First-principles data

Calculations on InAl₃STe₅ (No. 8) (at 1.5 GPa) with DD-r²SCANH yield a calculated smallest direct gap of 1.394 eV.
Calculations on Be₂Si₂P₃Bi (No. 5) with PBEsol yield a volume of 19 Å³/atom.
Calculations on a 2D sheet of antimony trisulfide (+1.6% uniaxial strain along a shortest lattice vector, other dimensions held) with CHGNet 0.3.0+D3(BJ) (machine-learned potential) yield a uniaxial stress, positive in tension of 0.127 N/m.
With r²SCAN-L, we obtain for Cd₃In (No. 221) (+2.4% biaxial strain in the (001) plane) (remark: doubtful) an energy relative to the unstrained cell of 6.068 meV/atom.
Calculations on Pt₃Pd₄Sn (No. 12) with r2SCAN yield a lattice constant a of 8.806 Å, a lattice constant b of 3.988 Å, a lattice constant c of 7.945 Å, a density of 15.07 g/cm³, a mean distance to the nearest neighbour of 2.777 Å and a β of the conventional cell of 116.8 °.
With LDA, we obtain for C₁₈H₁₆Cl₂N₄Pd (No. 2) (at 1 GPa) a calculated band gap of 2.4 eV.
With PBEsol, we obtain for Ru₆Al₅Si (No. 65) a density of 8.199 g/cm³, a mean distance to the nearest neighbour of 2.537 Å, a lattice constant a of 4.188 Å, a lattice constant b of 12.57 Å, a lattice constant c of 5.923 Å and a mean distance from the Ru site to its 14 nearest neighbours of 2.735 Å.
With PBEsol, we obtain for Y₂ScAlO₆ (No. 12) a mean electron mass of 0.93 m_e.
Calculations on C₂H₈ClNOSi (No. 2) with r²SCAN+rVV10 yield a volume of 10 Å³/atom.
Calculations on Mg₃NbIr₄ (No. 141) with HSE06 (remark: doubtful: it includes the strain energy of another functional's geometry) yield an energy relative to the P4/mmm order of 9.448 meV/atom.
Calculations on potassium hexafluorophosphate (No. 148) (+1.8% shear strain between [0001] and [11-20]) with GW (G0W0 from r²SCAN) (remark: doubtful: the cell may not be fully relaxed) yield a calculated smallest direct gap of 12.70 eV.
Calculations on Pt2AgCu4 (R3m) with SevenNet-0 (machine-learned potential) yield a volume of 14 Å³/atom.